| Formula | Symmetry | Case | Method | Remark | Result |
|---|---|---|---|---|---|
| MgYIr2Ga2 | P-3m1 | +2% biaxial strain in the (0001) plane, other dimensions held | DFT-r2SCAN | - | lowest zone-centre optic mode frequency (negative when imaginary) 60.94 1/cm |
| Sc4HfTaCo6 | #139 | - | DFT-r2SCAN | - | lowest zone-centre optic mode frequency (negative when imaginary) 90.50 1/cm |
| GeSH2 | #8 | - | optB86b-vdW | - | lowest zone-centre optic mode frequency (negative when imaginary) 65.99 1/cm |
| SiC | Cmmm | at 9 GPa | PET-MAD-S 1.6+D3(BJ) (machine-learned potential) | doubtful: it relaxed to a cell whose proportions differ from the given one's by over 8% | lowest zone-centre optic mode frequency (negative when imaginary) 268.3 1/cm |
| LiAl2NbO6 | R3 | - | DFT-PBEsol | - | lowest zone-centre optic mode frequency (negative when imaginary) 223.7 1/cm; average electronic part of the relative permittivity 4.208; mean long-wavelength refractive index 2.051; signed birefringence (n_ε − n_ω) -0.100 |
| Zn2LaSi2 | #123 | - | DFT-PBEsol | - | lowest zone-centre optic mode frequency (negative when imaginary) 59.37 1/cm; phonon-limited basal-plane resistivity at 300 K 15.04 μΩ cm; phonon-limited electrical resistivity ρ_c at 300 K 14.15 μΩ cm; λ_e-ph 0.380; mean free path of electrons at 300 K 11.32 nm |
| TaAs (tantalum arsenide) | #109 | - | DFT (LDA) | - | lowest zone-centre optic mode frequency (negative when imaginary) 126.6 1/cm |
| Zn2Cd3SSe4 | #44 | - | DFT-r2SCAN | - | lowest zone-centre optic mode frequency (negative when imaginary) 37.50 1/cm; average electronic part of the relative permittivity 6.309; mean long-wavelength refractive index 2.512 |
| YSi2 (yttrium disilicide) | #191 | - | optB88-vdW | - | lowest zone-centre optic mode frequency (negative when imaginary) 110.8 1/cm |
| TiAgZn2 | #225 | - | DFT-r2SCAN | - | lowest zone-centre optic mode frequency (negative when imaginary) 147.9 1/cm |
| ordered Cd0.2Zn0.8O | #12 | - | MACE-MPA-0 (machine-learned potential) | - | lowest zone-centre optic mode frequency (negative when imaginary) 81.16 1/cm |
| Li7TaO6 | #146 | -1.2% uniaxial strain along [0001] | DFT-r2SCAN | - | lowest zone-centre optic mode frequency (negative when imaginary) 186.4 1/cm; average electronic part of the relative permittivity 3.237; mean long-wavelength refractive index 1.799; signed birefringence (n_ε − n_ω) 0.030 |